First-principles data

clean (001) face of HfO2 in the monoclinic phase, C atom (bonded to O and Co, and to O of the surface; one of 2 alike) of intact adsorbed CoCp(CO)2, adsorbed at an areal density of 0.95/nm² by r²SCAN+rVV10 (remark: the surface is metastable, as it has a lower form; a bond of the surface opens) -> bond distance R(C–O) 1.28 Å, bond distance R(C–Co) 1.85 Å, adsorbate–surface C–O bond length 1.34 Å, vertical offset Δz from the highest non-H atom of the pre-adsorption surface 0.5 Å
MoOBr4* → MoOBr3* + Br* on the Si-terminated Mo5Si3(110) surface by harmonic transition-state theory on r²SCAN+rVV10//rev-vdW-DF2 (remark: the same calculation in rev-vdW-DF2 missed its lab check on barriers) -> base-10 logarithm of the forward reaction rate constant in s⁻¹ at 200 °C 11.8, base-10 logarithm of the forward reaction rate constant in s⁻¹ at 300 °C 12.0, base-10 logarithm of the forward reaction rate constant in s⁻¹ at 400 °C 12.1, lg(k_rev/s⁻¹) at 300 °C, site-normalised, unit coverages 0.7, log10 of the reactive uptake coefficient per gas-surface collision at T = 300 °C 0.0
adsorbed N2H4 on Mo(321) with preadsorbed (CH3)3CN at 3.0 per nm², slab area 1.67 × 10⁻¹⁴ cm² per cell by RPBE//rev-vdW-DF2 (remark: the same calculation in rev-vdW-DF2 missed its lab check on clean surfaces; the layer has a lower arrangement that the search missed; the search may have missed a lower arrangement of the layer) -> adsorption energy E_ads (negative = bound) -0.49 eV
cubic InP (F-43m), interstitial Li atom at the In-type core of a perfect 60-degree dislocation, Burgers vector 1/2⟨110⟩, line along ⟨110⟩, glide plane (111), core structure: glide set, with a 5/7 ring and a single period, one defect per 16.7 Å of line by HSE06 on r²SCAN geometries (remark: not checked against measurements) -> ground-state charge of the core-segregated defect with EF at the middle of the band gap 1 e, most stable charge state in the bulk with the Fermi level at mid-gap 1 e
monoclinic ZrO2 (P2_1/c), Ir at the Zr position, charge -2, spin 1/2, about C1 symmetry, nucleus: O with 1 Ir at 1.99 Å and 3 Zr at 2.12 to 2.28 Å, 1.99 Å from the atom with the most spin by DD-PBE0 on HSE06 geometries (remark: this charge is never the stable one) -> Fermi contact hyperfine coupling a_iso of ¹⁷O -4.10 MHz, anisotropic part b of the ¹⁷O hyperfine interaction (A∥ = a_iso + 2b) -9.83 MHz, nuclear quadrupole coupling constant of ¹⁷O -2.53 MHz, atomic spin population (Voronoi partitioning) 0.065 electrons
zincblende AlP (F-43m), Sb at the P position, charge state q = 0 by r²SCAN + T-matrix (remark: not checked against measurements) -> lowest resonance frequency of phonon scattering from scattering phase shifts, sharp and broad resonances alike 2.6 THz
reaction SiCl4* → SiCl3* + Cl* on Ni-terminated δ-Ni2Si(100) (axes b < a < c) precovered with 5.7 Cl per nm², slab area 1.05 × 10⁻¹⁴ cm² per cell by RPBE//rev-vdW-DF2 (remark: DFT didn't follow the whole path; the clean surface's value is doubtful) -> coverage-induced shift of the transition-state energy from its clean-surface value, both relative to the gas phase 0.98 eV
amorphous indium zinc oxide with an atomic In:Zn ratio of 5:1, O atom (bonded to 3 In; 3.88 Å from the defect) at two interstitial H from a split H2 (charge 0; as one H on metal and a hydroxyl; the metals nearest to either H are In at 1.8 Å, Zn at 2.3 Å, Zn at 2.4 Å, In at 2.8 Å and In at 2.8 Å) by LAK on r²SCAN geometries (remark: such values missed their lab check; a learned potential made the glass) -> oxygen-17 quadrupolar coupling C_Q 5.21 MHz